Formula  Space group  Theory  Result
C$_{20}$H$_{8}$Br$_{2}$O$_{2}$  P2$_{1}$/c  r²SCAN+rVV10  mean Bader charge on carbon atoms 0.09 e; mean Bader charge on hydrogen atoms 0.10 e; mean Bader charge on oxygen atoms -1.17 e; mean Bader charge on bromine atoms -0.08 e
C4H5F2NO2  P21/c  r²SCAN+rVV10  mean Bader charge on carbon atoms 1.04 e; mean Bader charge on hydrogen atoms 0.18 e; mean Bader charge on oxygen atoms -1.21 e; mean Bader charge on nitrogen atoms -1.31 e; mean Bader charge on fluorine atoms -0.67 e